First-principles data

compound, space group, system, method, specific surface energy [J/m2]
monoclinic AuPd2(001) surface, C2/c, 11.6 Å film, EAM (force field), 1.30
orthorhombic Ga2AuMgBa(100) surface, Imm2, 4.5 Å film, PET-OMAD-S (machine-learned potential), 0.69